DFT results

1. gaseous CH2I, name: iodomethyl radical: binary-encounter-Bethe (BEB) theory on Hartree-Fock orbitals with an ωB97M-V threshold (remark: not checked against measurements) total electron-impact ionization cross section at 10 eV 0.205 Å², total electron-impact ionization cross section at 12 eV 0.973 Å², total electron-impact ionization cross section at 15 eV 2.25 Å², total electron-impact ionization cross section at 20 eV 4.15 Å², total electron-impact ionization cross section at 30 eV 6.43 Å², total electron-impact ionization cross section at 50 eV 7.88 Å²
2. Ge(100)-2×1:H, with a single H on every dimer atom, reaction Ge-H* + SiH3Cl → Ge-SiH3* + HCl, 1.28 nm² of surface per supercell: rev-vdW-DF2//r²SCAN+rVV10 (remark: not checked against measurements) reaction energy (from the separated reactants to the adsorbed products) 0.28 eV, reaction energy (from the separated reactants to the separated products) 0.42 eV, desorption energy of the gaseous product 0.15 eV
3. short-circuited ZrB2(0001)/Pca2_1-HfO2(001)/ZrB2(0001) heterostructure with each electrode terminated by its B plane, 8 cation planes thick, AlB2-type ZrB2 strained to fit the film, abrupt single-domain model, polarization counted from cubic fluorite, at the interface that the polarization points toward: r²SCAN+rVV10 (remark: not checked against measurements; the film reconstructed here) areal density of contacts from the film's O to the electrode's B 6.4 per nm², shortest length of contacts from the film's O to the electrode's B 1.54 Å, mean length of contacts from the film's O to the electrode's B 1.57 Å, areal density of contacts from the film's Hf to the electrode's B 35.7 per nm², shortest length of contacts from the film's Hf to the electrode's B 2.44 Å, mean length of contacts from the film's Hf to the electrode's B 2.70 Å
4. amorphous In-Ga-Zn oxide (In:Ga:Zn = 4:1:1), O atom (bonded to 4 In; 3.93 Å from the defect) at an O vacancy holding one H (charge +1; as H on metal; the missing O was bonded to 1 In and 2 Ga; nearest metals Ga at 1.8 Å, In at 2.3 Å, Ga at 2.7 Å, In at 3.6 Å and In at 3.6 Å): LAK on r²SCAN geometries (remark: such values missed their lab check; a learned potential made the glass) quadrupole coupling C_Q of ¹⁷O -1.66 MHz
5. hydroxylated monoclinic HfO2(001), with 7.6 bridging OH per nm², etch step HCl(g) → Cl (on 1 Hf) + H (on 1 O) (HCl splitting its H-Cl bond, starting over Hf and O), periodic surface cell, 1.06 nm² in area: RPBE//r²SCAN+rVV10 (remark: not checked against measurements) adsorption energy before reaction (negative if bound) 0.08 eV, reaction energy (from the separated reactants to the product) -0.73 eV
6. w-aluminium nitride, As replacing N (As_N), charge +3, spin 1/2, about C1 symmetry, nucleus: Al with 4 N at 1.86 to 1.91 Å, 4.96 Å from the atom with the most spin: PBEsol on HSE06 geometries (remark: the isotropic part lacks core polarization) isotropic ²⁷Al hyperfine coupling a 8.86 MHz, axial ²⁷Al hyperfine coupling b (A∥ = a + 2b) 2.16 MHz
7. low-density a-InGaZnO4 model with ρ = 5.53 g·cm⁻³, O atom (neighbours Ga at 1.85 Å (which has 4 O), Ga at 1.89 Å (4 O), Zn at 2.03 Å (4 O); 2.53 Å from the defect) at an O vacancy (charge +2; the missing O was bonded to 1 In, 1 Ga and 1 Zn; nearest metals Zn at 2.4 Å, In at 2.5 Å, Ga at 2.7 Å, Zn at 3.0 Å and In at 3.2 Å): LAK on r²SCAN geometries (remark: such values missed their lab check; a learned potential made the glass) quadrupole coupling C_Q of ¹⁷O 4.37 MHz, field-gradient asymmetry η 0.18
8. Hf(NEtMe)4 adsorbed on hydroxylated bixbyite Y2O3(111), with 3.1 bridging OH per nm², coverage 0.52 per nm², intact: rev-vdW-DF2//r²SCAN+rVV10 (remark: not checked against measurements; at best metastable, as a reacted form is lower in r2SCAN+rVV10; a bond of the surface opens) adsorption energy (negative if bound) -1.65 eV